Calculated properties

| crystal | space group | system | theory | result |
|---|---|---|---|---|
| ordered Ta0.5Nb1.5AsBi | Pmm2 | +1.5% uniaxial strain along [001] | GGA-PBEsol | longest distance from Nb to its first shell of neighbours 2.862 Å; mean transverse strain -0.442 % |
| ordered LuTa0.5Nb0.5O4 | P2 | +1.2% biaxial strain in the (010) plane | GGA-PBE | longest distance from Nb to its first shell of neighbours 1.989 Å; strain normal to the (010) plane -1.780 % |
| YNbO4 | P2_1/c | -2.4% uniaxial strain along [001] | GGA-PBE | longest distance from Nb to its first shell of neighbours 2.057 Å; mean transverse strain 0.793 % |
| TaNbO5 | P2_1/m | at 4 GPa | GGA-PBEsol | longest distance from Nb to its first shell of neighbours 2.179 Å; change in volume -1.970 % |